crystal & case & theory & remark & relative contribution of the named vibration to the band [%] \\
\hline
amorphous SiO$_{2}$ slab bearing 4.1 OH per square nanometer of surface & band of the bend of OH bonded to Si (mixed with the motion of the slab's own bonds; one mode per cell) at the reacting site after the step O-H* + (O)2HfCl2* → (O)3HfCl* + HCl (earlier: HfCl4 binds at O-H and loses Cl as HCl, then the grafted group loses Cl as HCl to another O-H), cell covering 1.5 square nanometres & r2SCAN+rVV10 & one small patch, and a learned potential made the glass; the product may have lower forms; less sure, as it couples to atoms that were held & 68 \\